Calculated properties

cubic AcFeO3 (space group Pm-3m) | r2SCAN+U | formation energy from the elements -2.8 eV atom⁻¹
Mg3MoO6 (space group R-3) | r2SCAN | formation energy from the elements -2.6 eV atom⁻¹